DFT results

ZnGe2HfO5 (No. 156) by rev-vdW-DF2 → length of lattice vector a 3.210 angstrom, lattice constant c 15.19 angstrom, mass per unit volume 5.748 g/cm^3, average nearest-neighbour interatomic distance 2.025 angstrom
cobalt zinc telluride (CoZnTe2) (No. 164), +1.5% uniaxial strain along [11-20] by PBEsol → length of lattice vector a 4.199 angstrom, lattice constant c 5.111 angstrom, mass per unit volume 7.992 g/cm^3, average nearest-neighbour interatomic distance 2.601 angstrom, shortest Te nearest-neighbour distance 2.647 angstrom, maximum distance from Te to its first-shell neighbors 2.843 angstrom
intermetallic BaIrAgIn2 (No. 107), +0.5% uniaxial strain along [110] by r²SCAN → length of lattice vector a 4.623 angstrom, lattice constant c 11.90 angstrom, mass per unit volume 8.713 g/cm^3, average nearest-neighbour interatomic distance 2.866 angstrom, shortest Ba nearest-neighbour distance 3.497 angstrom, maximum distance from Ba to its first-shell neighbors 3.860 angstrom
CoCrF5 (Cmcm) by PBE+U → length of lattice vector a 3.777 angstrom, lattice parameter b 10.09 angstrom, lattice constant c 9.740 angstrom